Calculated properties

[HISS] zircon-type HfSiO4, germanium substituting for hafnium, N↑ − N↓ equivalent to 0 μB at q = 0 and 1 μB at q = -1 (remark: one charge is never the lowest (negative U); such values missed their lab check): Franck–Condon relaxation energy in charge state 0 after a vertical transition from charge state -1 = 1.69 eV, HR factor, q = 0, starting at the q = -1 geometry = 44, effective phonon energy ħΩ in charge state 0, along the 0/-1 configuration coordinate = 34 meV, Franck–Condon relaxation energy in charge state -1 after a vertical transition from charge state 0 = 2.01 eV, HR factor, q = -1, starting at the q = 0 geometry = 56, effective phonon energy ħΩ in charge state -1, along the 0/-1 configuration coordinate = 33 meV
[binary-encounter-Bethe (BEB) theory on G0W0 levels//ωB97X-D3(BJ)] gaseous AlH(SMe), name: hydrido(methanethiolato)aluminium (remark: not checked against measurements): k_iz (Maxwellian, T_e = 2 eV) = 7.3e-16 m³/s, k_iz (Maxwellian, T_e = 3 eV) = 4.5e-15 m³/s, k_iz (Maxwellian, T_e = 5 eV) = 2.4e-14 m³/s, k_iz (Maxwellian, T_e = 10 eV) = 1e-13 m³/s
[PBEsol on r2SCAN geometries] Pt in Fm-3m, Pt-site Ni at the energy barrier top for 1/6[11-2] shear on (111) (remark: not checked against measurements): E_seg at the site nearest the fault plane, negative for binding = 0.066 eV, segregation energy at the lowest-energy site near the fault (negative = bound) = -0.018 eV
[PBEsol on r2SCAN geometries] HfB2 in P6/mmm, Cr migration by the vacancy mechanism, on Hf's site, paired with a vacancy of Hf (remark: not checked against measurements; may not be converged with the cell's size): impurity–vacancy binding energy (positive if attractive) = 0.33 eV
[DFT (r2SCAN)] Ni in Fm-3m, in shear on (001) along [110], other stresses relaxed (remark: not checked against measurements; in PBEsol an instability sets in before the peak): critical engineering shear strain at the stress peak = 24.5 %
[RPBE//r2SCAN+rVV10] bare Si(001)-2×1 surface with one As atom buried just below the reaction site, reaction SiH2Cl2(g) → SiHCl2* + H* (dissociative adsorption) at the two atoms of one dimer (bare Si and bare Si), 2.36 nm² surface cell (remark: not checked against measurements): energy of adsorption before reaction, with negative values for bound states = 0.31 eV
[DFT (r2SCAN)] cubic ZnSe, lithium substituting for zinc, most stable configuration of each charge state (remark: not checked against measurements): relaxation volume for q = -1, E_F at the VBM = -1.1 Å³, relaxation volume of the defect with charge -1, electron chemical potential at the CBM = -11.6 Å³, sensitivity of the defect formation energy to biaxial tensile strain in the (001) plane, charge state -1, electron chemical potential at the VBM = 4 meV/%, first derivative of the defect formation energy with respect to tensile strain, [110] uniaxial stress, q = -1, Fermi level pinned at the top of the valence band = 2 meV/%
[r2SCAN+rVV10] isolated W adatom on Al(111) under 1.5% biaxial compressive strain: nearest Al neighbor distance in the transition-state geometry of the most favorable hop = 2.36 Å, z_TS − z_top(clean) for the lowest-barrier hop = 1.40 Å, magnitude of the Hirshfeld atomic spin population N↑ − N↓ of the adatom at the easiest hop's saddle point = 1.41 μB
[r2SCAN+rVV10] Ge(100)-(2×1) with coadsorbed SH and H (one pair per dimer, all SH along one edge of the dimer row), gain peak (mostly the rock of CH3 bonded to N; the 3rd highest in wavenumber of 3 such) in the infrared difference spectrum (after less before, reacting groups only, field normal to the surface, 20 cm-1 line width) of the step S-H* + Hf(NMe2)4 → S-Hf(NMe2)3* + HNMe2, cell area 1.3 nm² (remark: the product may have lower forms): harmonic normal-mode frequency = 1077 cm^-1
[harmonic transition-state theory on r2SCAN+rVV10//rev-vdW-DF2] the reaction Co(Me-amd)2* → Co(CH3NC(CH2)NCH3)(Me-amd)* + H* on Si-terminated CoSi2(111) precovered with 5.4 CH3 per nm², 1.49 nm² cell, Me-amd: N,N'-dimethylacetamidinate (remark: the same calculation in rev-vdW-DF2 missed its lab check on clean surfaces' barriers; the surface itself rearranges; may be too fast, as any rise to the separated fragments isn't counted; may be bound too weakly, as this method favours another spin): log10 of the reactive sticking coefficient at 300 °C, neglecting site blocking by the layer = -1.5
[HSE06 on r2SCAN geometries] AlAs in F-43m, Zn_Al at the Al core of the 90° Shockley partial dislocation, Burgers vector 1/6⟨112⟩, line along ⟨110⟩, glide plane (111), core structure: glide set, with the double-period reconstruction, one defect per 16.1 Å of line (remark: the same calculation in r2SCAN missed its lab check in Si; includes the potential of a charged line, which depends on the cell): defect–dislocation interaction energy at E_F = E_g/2 above the VBM, attraction counted as positive, charge +1 at the core and -1 in bulk = 0.86 eV, E_b to the dislocation (q = -1, E_b > 0 attractive) = -0.09 eV
[r2SCAN ΔSCF on r2SCAN+rVV10 geometries] clean m-HfO2(001), Hf atom (bonded to 3 N and 5 C, and to 2 O of the surface) of intact adsorbed HfCp(NMe2)3, θ = 0.95 nm⁻² (remark: its lab check passed, but had no case like this; the surface is metastable, as it has a lower form; partly dissociated, with a bond stretched by over 18%; its calibration, in a metal, may not carry over; a bond of the surface opens; less sure for a transition metal in a compound): Hf 4f7/2 core-level binding energy (CLBE, from the surface's pre-adsorption vacuum level, aligned to one measured peak) = 21.36 eV
[HSE06 at r2SCAN's lattice] InGaZnO4 in P2/m, nitrogen–vacancy defect pair (N_O–V_In), Ga and Zn ordered in rows, charge +1, C1 symmetry, local vibrational mode: the 2nd highest of 3 found about its light atoms, an asymmetric O-N-O stretch (remark: its lab check passed, but had no case like this; the defect has a further local mode, which wasn't calculated): mode frequency (harmonic) = 917 cm^-1
[DD-r2SCAN] wurtzite GaN in P6_3mc, interstitial tantalum atom, spin-polarized, total moment 1 μB at charge state +4 and 0 μB at charge state +3, not the lowest-energy structure but a metastable one at charge state +3 (remark: the same atoms are lower as another defect; an unsure charge correction): E(4+/3+) - E_VBM = 1.55 eV, E_CBM - E(4+/3+) = 2.14 eV
[DFT (r2SCAN)] interstitial F at the coincidence interface of Si-terminated NiSi2(111) with O-terminated α-quartz SiO2(0001), one solute atom per 0.88 nm², matched at 7:4 surface cells, rotated by 19.1°, SiO2 strained by 2.4% and 2.4% (remark: not checked against measurements; an idealized interface, with no sites tried inside the SiO2; the partner has distorted): lowest segregation energy relative to an interstitial site in bulk NiSi2 (negative = favored) = -4.17 eV
[DFT (r2SCAN)] amorphous In-Ga-Zn oxide (In:Ga:Zn = 5:1:6), Zn atom (bonded to 4 O; 3.90 Å from the defect) at an O vacancy holding one H (charge -1; as H on metal; the missing O was bonded to 4 Zn; nearest metals Zn at 1.8 Å, Zn at 1.9 Å, Zn at 2.1 Å, Zn at 2.1 Å and Ga at 3.5 Å) (remark: such values missed their lab check; a learned potential made the glass; it may ionize in a larger cell; metals trap two of the electrons, and in HSE06 such forms are almost never as stable as charge +1): ⁶⁷Zn quadrupole coupling C_Q (eQV_zz/h) = 26.3 MHz, asymmetry parameter η of the electric field gradient tensor = 0.32
[rev-vdW-DF2 on r2SCAN+rVV10 geometries] amorphous Al3O3N, reaction Al-O + HBr → Al-Br + H-O of one molecule with one Al-O bond, at one 1.84 Å bond picked as typical, with the attacked Al bonded to 4 O and 1 N, and the leaving O to 3 Al at angles of 95° and 122° to the bond (remark: the same calculation in r2SCAN+rVV10 missed its lab check on reaction energies; a learned potential made the glass; other bonds change too; the search is unsure in glasses with a metal; the attacked bond doesn't fully break): product-state energy with the free molecule plus empty glass as the zero of energy (negative = more stable) = 3.48 eV
[PBEsol on HSE06 geometries] anatase TiO2 in I4_1/amd, nickel substituting for titanium, charge -2, spin 1, about D2d symmetry, nucleus: O with 2 Ti at 1.83 to 1.91 Å and 1 Ni at 2.01 Å, 2.01 Å from the atom with the most spin, mean of 4 alike: isotropic ¹⁷O hyperfine constant A_iso = -25.1 MHz, ¹⁷O anisotropic hfi parameter (A∥ − a)/2 = -4.23 MHz, ¹⁷O nuclear quadrupole coupling e²Qq/h = -1.74 MHz, integrated spin magnetization in the atom's Voronoi volume = 0.049 electrons
[PBE0-D3(BJ)//ωB97X-D3(BJ)] pre-reactive complex for gas-phase ligand exchange between SiBr4 and AlI3 to form SiBr3I and AlBrI2, S = 0 (remark: not checked against measurements): 298 K enthalpy referenced to the isolated reactants = -31.0 kJ mol⁻¹
[LDA on r2SCAN+rVV10 geometries] unsupported (111) nanosheet comprising 6 cationic layers of orthorhombic Pca21-ZrO2, P ∥ c, 1 OH⁻ (positive face) and 1 H⁺ (negative face) per 46 Å² cell, with 2 Gd in place of Zr and 1 missing O, dopants in the +P face's outermost cation layer (remark: not checked against measurements; includes a lasting rearrangement of the host; sensitive to the arrangement of H): vacuum-level offset of the doped film minus that of the undoped film (positively polarized surface relative to negatively polarized surface) = -0.80 eV
[RPBE] Co diffusion along the coincidence interface of Ru(0001) with β-Si3N4(0001), 25:3 supercell match, relative rotation 30°, with the strain (2.6% and 2.6%) applied to Si3N4 (remark: the same calculation in r2SCAN missed its lab check; an idealized interface): substitutional Co energy relative to the most stable Co site there = 0.00 eV, relative energy of the substitutional Co–vacancy pair on Ru sites, referenced to the most stable Co state there = 1.07 eV, relative stability of the Co interstitial/interstitialcy (energy above the lowest-energy Co state there) = 1.38 eV
[DD-r2SCAN] α-quartz SiO2 in P3221, F on O's site next to S on O's site, net spin 1 μB at charge 0 and 0 μB at charge -1, in a metastable form at charge 0 (remark: it has rearranged away from the named sites; one charge is never the lowest (negative U)): acceptor ionization energy (0/-) = 6.25 eV, E_CBM - E(0/-) = 4.33 eV
[r2SCAN+rVV10] a free-standing (-111) film of 6 cation layers cut from monoclinic (P21/c) Hf0.5Zr0.5O2, Hf and Zr in alternate planes, with 2 H2O taken up on each face, doped with 1 Sr for Hf and 1 O vacancy per 44 Å² cell, dopants in the outermost cation layer at the face with the higher vacuum level before doping (remark: not checked against measurements; sensitive to the arrangement of H): dopant-induced change in the vacuum energy difference across the slab (surface with higher E_vac before doping minus the opposite surface) = -0.76 eV
[hybrid DFT (HSE06)] O atom in an interstitial position near the boundary between orthorhombic Hf0.5Zr0.5O2(100) and amorphous SiO2, 0.4 Å into the orthorhombic Hf0.5Zr0.5O2 from interface 2, bonded to 1 Hf + 1 Si + 1 Zr at charge +2, bonded to 1 Hf + 1 Si + 1 Zr at charge -2 (remark: one site in one model; a metastable level; the defect moves or rebonds away from this site; this method missed its lab check): position of the 0/-1 level above the valence-band top of orthorhombic Hf0.5Zr0.5O2 = 3.37 eV, E_C − ε(0/-1) for orthorhombic Hf0.5Zr0.5O2 = 2.20 eV, E_t − E_v (0/-1), a-SiO2 = 3.82 eV, thermodynamic transition level (0/-1), energy below the conduction band minimum of amorphous SiO2 = 3.66 eV, position of the -1/-2 level above the valence-band top of orthorhombic Hf0.5Zr0.5O2 = 1.47 eV, E_C − ε(-1/-2) for orthorhombic Hf0.5Zr0.5O2 = 4.09 eV
[PBEsol on rescaled r2SCAN geometries] Ru in P63/mmc, Mo-N pair (Mo on Ru's site and interstitial N), 96-site supercell (remark: not checked against measurements; only an order of magnitude, with no vibrational entropy): equilibrium log₁₀[c_pair/(c_1 c_2)] in dilute solution at 100 °C (c_1 and c_2 for unpaired atoms, all concentrations per host atom) = 6.4, equilibrium log₁₀[c_pair/(c_1 c_2)] in dilute solution at 400 °C (c_1 and c_2 for unpaired atoms, all concentrations per host atom) = 3.9
[binary-encounter-Bethe (BEB) theory on G0W0 levels//ωB97X-D3(BJ)] gaseous MoFCl4, name: tetrachlorofluoromolybdenum (remark: not checked against measurements): maximum total EI cross section = 19.0 Å², electron ionization (EI) cross-section peak energy = 74 eV
[PBEsol ΔSCF on r2SCAN+rVV10 geometries] Si0.5Ge0.5(100)-(2×1), with one H on each dimer atom, surface Ge atom (bonded to H and 2 Ge, and to In of the adsorbate; 0.1 Å above the adsorbate-free surface's top heavy atom) beside reacted InCl3 (inserted into a surface Ge-Si bond), coverage 0.82 per nm² (remark: its lab check passed, but had no case like this; one random arrangement of the alloy; a 3p hole stands in for the 3d one; other products may be lower): Ge 3d5/2 core-level binding energy (CLBE, from the surface's pre-adsorption vacuum level, aligned to one measured peak) = 33.83 eV, XPS chemical shift of Ge 3d5/2 from the substrate component = 0.15 eV
[DFT (r2SCAN)] amorphous oxide of In and Ga in the atomic ratio 2:1, O atom (bonded to 3 In and 1 Ga; 2.84 Å from the defect) at an O vacancy holding one H (charge -1; as H on metal; the missing O was bonded to 2 In and 1 Ga; nearest metals Ga at 1.9 Å, In at 2.1 Å, In at 2.3 Å, In at 3.2 Å and Ga at 3.3 Å) (remark: such values missed their lab check; a learned potential made the glass; metals trap two of the electrons, and in HSE06 such forms are almost never as stable as charge +1): electric quadrupole coupling constant C_Q of the O-17 nucleus = -1.04 MHz, asymmetry parameter η of the electric field gradient tensor = 0.76
[TASK] O atom in an interstitial position near the boundary between orthorhombic Hf0.5Zr0.5O2(100) and amorphous Al2O3, 4.1 Å from interface 1 in a-Al2O3, bonded to 3 Al for q = 0 and to 3 Al for q = -2 (remark: one site in one model; a metastable level in HSE06; the defect moves or rebonds away from this site; its depth differs with its charge; the same calculation in HSE06 missed its lab check): position of the 0/-1 level above the valence-band top of orthorhombic Hf0.5Zr0.5O2 = 2.27 eV
[PBEsol at r2SCAN's lattice] 4H-SiC in P63mc, Al on Si's site next to interstitial C, 4H polytype, charge +3, Cs symmetry, local vibrational mode: the highest of 7 found about its light atoms, an asymmetric C-C-C stretch (remark: further local modes may be missing): mode frequency (harmonic) = 1659 cm^-1
[DFT (r2SCAN)] amorphous oxide of Ga and Zn in the atomic ratio 5:1, O atom (bonded to 2 Ga and 1 Zn; 2.58 Å from the defect) at an O vacancy holding two H (charge 0; as two H on metals; the missing O was bonded to 3 Ga; nearest metals Ga at 1.7 Å, Ga at 1.9 Å, Ga at 2.1 Å, Zn at 2.9 Å and Ga at 3.0 Å) (remark: such values missed their lab check; a learned potential made the glass): electric quadrupole coupling constant C_Q of the O-17 nucleus = 4.67 MHz, asymmetry parameter η of the electric field gradient tensor = 0.29
[DFT (r2SCAN)] amorphous In-Ga-Zn oxide (In:Ga:Zn = 1:1:2), O atom (bonded to 1 In, 1 Ga and 1 Zn; 2.67 Å from the defect) at an O vacancy with one H 2.2 Å away (charge -1; as H on metal; the missing O was bonded to 2 Ga and 1 Zn; the metals nearest to the vacant site are Ga at 1.6 Å, Zn at 1.7 Å, Ga at 2.7 Å, Zn at 3.1 Å and Zn at 3.2 Å) (remark: not checked against measurements; a learned potential made the glass; metals trap two of the electrons, and in HSE06 such forms are almost never as stable as charge +1; includes a lasting rearrangement of the glass; without the cell's charged background, about 0.2 eV higher per unit of positive charge; with the core hole its sign may differ): O 1s binding energy shift in the initial-state approximation, relative to the O mean in the pristine film = -0.31 eV, defect-induced initial-state shift in the O 1s binding energy of the same atom = -0.04 eV